Simulation summary

At the DFT (r2SCAN) level, Ge-doped GaSb (F-43m, 2.7×10²⁰ cm⁻³, 1.56% of Sb sites substituted) (neutral impurity under periodic boundary conditions, site-symmetry group -43m, cell constrained to the undoped r2SCAN+rVV10 lattice) (remark: not checked against measurements) shows a ⟨dNN⟩ around Ge of 2.454 Å, a displacement of the Ge atom from its ideal lattice site of 0.00 Å and a mean radius R1 of the replaced atom's first coordination shell in the dopant-free host of 2.643 Å.